First-principles data

crystal  symmetry  system  method  result
CaIrP  P213  -  DFT (PBEsol)  N(E) within ~0.4 eV of EF 0.250 states/eV per atom
Hf6Si2P  P31m  V(Si)× center, 54-atom simulation cell  DFT (r2SCAN)  N(E) within ~0.4 eV of EF 0.397 states/eV per atom
Zr2InN MAX phase  -  Cd(In) center, 1 out of 8  DFT (PBEsol)  N(E) within ~0.4 eV of EF 0.398 states/eV per atom
Rh2PtCuAl8  C222  Pd(Cu) center, 1 out of 4  DFT (LDA)  N(E) within ~0.4 eV of EF 0.410 states/eV per atom
Ti2In5  P4/mbm  Zr(Ti) center, 25% Zr-doped  SCAN+rVV10  N(E) within ~0.4 eV of EF 0.598 states/eV per atom
CoGa2  P21/m  -  optB88-vdW  N(E) within ~0.4 eV of EF 0.423 states/eV per atom
C15 TaCo2  -  Ir(Co) center, 1 out of 16  AM05  N(E) within ~0.4 eV of EF 1.479 states/eV per atom; spin polarization near EF -13.73 %; net spin magnetisation per cell 5.887 μ_B; largest atomic spin magnetic moment 0.422 μ_B
ZrS  P4/nmm  -  GFN1-xTB (tight binding)  N(E) within ~0.4 eV of EF 3.406 states/eV per atom
Sr2Cu4AsSb3  P-4m2  As(Sb)× center (4-fold site), 30-atom simulation cell  DFT (PBEsol)  N(E) within ~0.4 eV of EF 0.311 states/eV per atom
Nb6C5N  P-31m  V(C)× center (site 1 of 3), 36-atom simulation cell  MS2  N(E) within ~0.4 eV of EF 0.432 states/eV per atom
Hf5ZrN5  C2/m  V(N)× center (site 1 of 3), 33-atom simulation cell  r2SCAN+SOC  N(E) within ~0.4 eV of EF 0.366 states/eV per atom
AuCu2AlS4  I-42m  -  hybrid DFT (HSE06)  N(E) within ~0.4 eV of EF 0.459 states/eV per atom
Zr6TiC7  C2/m  Sc(Zr) center (site 1 of 3), 1 out of 18  r2SCAN+SOC  N(E) within ~0.4 eV of EF 0.157 states/eV per atom
LaCuO3  R-3c  V(Cu)× center, 40-atom simulation cell  vdW-DF  N(E) within ~0.4 eV of EF 0.328 states/eV per atom
Hf2Ti6C5  Cm  V(Ti)× center (site 3 of 4), 26-atom simulation cell  r2SCAN+SOC  N(E) within ~0.4 eV of EF 0.539 states/eV per atom
MnPdNiAu  I-4m2  Cu(Ni) center, 1 out of 8  DFT (PBEsol)  N(E) within ~0.4 eV of EF 0.855 states/eV per atom; spin polarization near EF 2.19 %; largest atomic spin magnetic moment 3.757 μ_B